Simulation summary

## initially clean amorphous HfO<sub>2</sub> after adsorption of 10.0 HBr/nm², 1.20 nm² cell
r²SCAN+rVV10 results
remark: a rebuilt layer, which a real surface needn't reach; one patch of a glass that a learned potential made
shift of the vacuum level from the unmodified surface (against the potential deep in the slab): 0.89 eV